Calculated properties

At the r2SCAN+rVV10 level, an N atom (in C6H18N3Zr; bonded to 2 C and Zr, and to Zr of the surface; N-C 1.46 to 1.47 Å, N-Zr 2.24 Å, N-surface Zr 2.32 Å) of reacted Zr(NMe2)4 (split into C6H18N3Zr (on O and Zr) and C2H6N (on Zr)) on bare m-ZrO2(-111) surface (coverage 0.75 per nm²) (remark: other products may be lower) shows a vertical distance above the highest heavy atom of the adsorbate-free surface of 1.4 angstrom.

According to r2SCAN+rVV10, an O atom (in C4CrO4; bonded to C; O-C 1.17 Å) of reacted Cr(CO)6 (split into C4CrO4 (on Ir) and 2 × CO (on Ir)) on clean Ir(111) (coverage 0.98 per nm²) (remark: other products may be lower) has a vertical distance above the highest heavy atom of the adsorbate-free surface of 2.8 angstrom.

According to r2SCAN+rVV10, a Cl atom (bonded to Si of the surface; Cl-surface Si 2.18 Å) of reacted GeCl4 (split into Cl3Ge (on Ni and Si) and Cl (on Si)) on bare NiSi(010), in the setting Pnma, whose b is the shortest axis (coverage 0.89 per nm²) (remark: the thin slab distorts; the surface is metastable, as it has a lower form; other products may be lower) has a vertical distance above the highest heavy atom of the adsorbate-free surface of 2.1 angstrom.

At the r2SCAN+rVV10 level, an N atom (in C6H17N3Si; bonded to 2 C and Si, and to W of the surface; N-C 1.47 to 1.48 Å, N-Si 1.85 Å, N-surface W 2.31 Å) of reacted SiH(NMe2)3 (split into C6H18N3Si (on W) and H (on W)) on clean W(110) (coverage 0.88 per nm²) (remark: other products may be lower) shows a vertical distance above the highest heavy atom of the adsorbate-free surface of 2.4 angstrom.